| formula | case | theory | remark | log₁₀[r_uptake(H-terminated Si)/r_uptake(Si3N4)] at 150 °C | log₁₀[r_uptake(H-terminated Si)/r_uptake(Si3N4)] at 250 °C | log₁₀[r_uptake(H-terminated Si)/r_uptake(Si3N4)] at 350 °C |
|---|---|---|---|---|---|---|
| Si(100)-(2×1), with one H on each dimer atom versus amorphous Si3N4 with 4.3 NH2 and 4.3 NH per nm² | initial uptake of SiH3(NSi2H6) with no inhibitor, p_precursor = 10 Pa | transition-state theory on rev-vdW-DF2//r²SCAN+rVV10 (no better than guessing on published processes) | this method missed its lab check on sticking probabilities; first steps on ideal surfaces, not a film's selectivity; one patch of a glass that a learned potential made; the slab has a lower form; this approach missed its lab check on selectivity; uptake on Si3N4 may be too low | -10.1 | -8.1 | -6.7 |